First-principles data

beta-Y2Si2O7 (C2/m), V substituting for Si, 1 in 6 | DFT-PBEsol | net μ_spin per cell 1 μB | highest spin magnetic moment among all atomic sites 0.737 μB
CdMn2Br6, neutral Cd vacancy in a sheet, 36-atom cell | DFT-PBEsol | net μ_spin per cell 38 μB | highest spin magnetic moment among all atomic sites 4.377 μB
In2SeS (P63mc), neutral In vacancy (site 2 of 4), 48-atom cell | DFT (LDA) (remark: doubtful) | net μ_spin per cell 0.324 μB | highest spin magnetic moment among all atomic sites 0.036 μB
Cs2TeCl4Br2 (I4/mmm), neutral Br vacancy, 36-atom cell | r2SCAN+D4 | net μ_spin per cell 1 μB | highest spin magnetic moment among all atomic sites 0.332 μB
Li2O (Fm-3m), Ge incorporated on the O sublattice, 1 in 16 | SCAN | net μ_spin per cell 2 μB | highest spin magnetic moment among all atomic sites 0.696 μB
hexagonal close-packed Ni, Re substitutional, 1 in 36 | DFT-PBEsol (remark: doubtful) | net μ_spin per cell 17.91 μB
Zr2TiVS8 (P-3m1), Cl incorporated on the S sublattice (site 1 of 4), 1 in 24 | r2SCAN0 | net μ_spin per cell 4 μB
MnPbTeO6 (P312), neutral F interstitial, 27-atom cell | r2SCAN-L (remark: not the ground state) | net μ_spin per cell 8 μB | highest spin magnetic moment among all atomic sites 2.621 μB
Li2HgBr4 (I-42m), neutral antisite Li on the Hg sublattice, 35-atom cell | optB86b-vdW | net μ_spin per cell 0.997 μB | highest spin magnetic moment among all atomic sites 0.116 μB
rhombohedral BiFeO3 (R3c), Nb incorporated on the Bi sublattice, 1 in 8 | DFT (r2SCAN) | net μ_spin per cell 2 μB | highest spin magnetic moment among all atomic sites 3.864 μB
SrCuBiS3 (Cmcm), neutral Bi vacancy, 36-atom cell | SCAN+rVV10 | net μ_spin per cell 3 μB | highest spin magnetic moment among all atomic sites 0.285 μB
Y3RuO6 (R-3), neutral antisite Y on the Ru sublattice (site 1 of 2), 40-atom cell | DFT (r2SCAN) | net μ_spin per cell 3.002 μB | highest spin magnetic moment among all atomic sites 1.226 μB